First-principles data

According to HSE06, a substitutional Cu impurity at the Sb site (next to 3 Se and 3 Te) in Sb₂Se₂Te (R3m, no. 160) (1 in 14) has a calculated largest spacing between adjacent energy levels near the Fermi level of 0.538 eV and a calculated ε(lowest unoccupied) − ε(highest occupied) of 0.000 eV.

At the PBEsol level, a (11-20) film of MgCN2 (about 8 Å thick, with Cd for the outermost Mg) shows an ionization potential (IP) of 5.1 eV.

According to LDA, a 2D slab of GaAlSeS (P3m1, no. 156) (4 layers) has an electron effective mass of 0.55 m0.

At the PBEsol level, a neutral Ti-on-Ge antisite in Ti3Ge (Pm-3n) (32-atom cell) shows a N(E) within ~0.4 eV of E_F of 1.330 states/eV per atom.

At the r2SCAN level, SiGe₃C₄ (Amm2, no. 38) shows a v_L (polycrystal) of 8.514 km/s, a speed of sound (shear waves, polycrystal) of 5.206 km/s and a Debye temperature (elastic) of 746.2 K.

At the r²SCAN+SOC level, HfZrCSb (P3̄m1, no. 164) shows a N(E) within ~0.4 eV of E_F of 0.455 states/eV per atom.

According to r2SCAN, a substitutional Ag impurity at the Pd site (site 1 of 2) in TiAl3-type Pd₃In (1 in 24) has a substitutional energy of 0.2 eV.

At the HISS level, the (001) surface plane of α-NaVO₃ (C2/c, no. 15) (11.1 Å film) (remark: doubtful: it includes the strain energy of another functional's geometry) shows a specific surface energy of 0.5 J/m^2.

According to BEEF-vdW, a neutral Cu-on-In antisite defect in GdCu₄In (F4̄3m, no. 216) (24-atom cell, from the pure elements) has an energy of formation of 0.7 eV.

At the HSE06+D3 level, a 2D slab of Mo₂SSeTe₂ (Cm, no. 8) (3 layers) (remark: doubtful) shows a CBM depth below vacuum of 4.1 eV.

According to PBEsol, Ag₄Cu₃ (I4mm, no. 107) has a N(E) within ~0.2 eV of E_F of 0.281 states/eV per atom.

At the HSE06 level, the (112̄0) surface plane of Ti₂TaNbC₃ (R3m, no. 160) (6.2 Å film) shows a WF of 3.5 eV.

At the HSE12s level, a substitutional Bi impurity at the Sn site (site 1 of 3) in Sn₅HgSe₆ (C2/m, no. 12) (1 in 15) shows a N(E) within ~0.4 eV of E_F of 0.185 states/eV per atom.

At the r2SCAN level, the (100) surface plane of Fr₄OCl₂ (I4/mmm, no. 139) (5.8 Å film) shows an ionization potential (IP) of 2.2 eV.

At the r2SCAN level, a substitutional La impurity at the U site in UV₂ (Fd3̄m, no. 227) (1 in 8) shows a N(E) within ~0.4 eV of E_F of 1.643 states/eV per atom.

At the PBEsol level, a substitutional Mg impurity at the Sc site (next to 6 Cl) in Sc₇BCl₁₂ (R3̄, no. 148) (1 in 14) shows a N(E) within ~0.4 eV of E_F of 0.382 states/eV per atom.

At the r2SCAN level, a substitutional C impurity at the P site in Ta₄CoP (I422, no. 97) (1 in 4) shows a substitutional energy of 2.9 eV.

At the HSE06 level, the (010) surface plane of MgPb₂SSe₂ (Imm2, no. 44) (5.9 Å film) shows a calculated minimum direct band gap of 2.198 eV.

At the AM05 level, BaAlGaB₂O₇ (R3, no. 146) (remark: doubtful: it includes the strain energy of another functional's geometry) shows an energy of mixing ΔE_mix (reference states: BaGa₂B₂O₇ and BaAl₂B₂O₇, both in space group R32) of -1.867 meV atom⁻¹.

According to HISS, a substitutional Ni impurity at the Ir site in IrPtSn₄ (P4/mmm, no. 123) (1 in 4) has a N(E) within ~0.4 eV of E_F of 0.225 states/eV per atom.

According to r²SCAN+rVV10, W substituting for Mo in MoCoGa (F-43m) (1 in 8) has a calculated ε(lowest unoccupied) − ε(highest occupied) of 0.091 eV.

At the r2SCAN level, CoPtGe₄ (R3̄m, no. 166) shows a N(E) within ~0.2 eV of E_F of 0.235 states/eV per atom.

According to SCAN, Hf₂ZrSnO₈ (P4̄2m, no. 111) (remark: doubtful: it includes the strain energy of another functional's geometry) has an energy of mixing ΔE_mix (reference states: Zr₃SnO₈ and Hf₃SnO₈, both in space group P4̄3m) of -0.283 meV atom⁻¹.

According to MS-PBEl, TaSiTe (P4/nmm, no. 129) has a N(E) within ~0.2 eV of E_F of 0.431 states/eV per atom.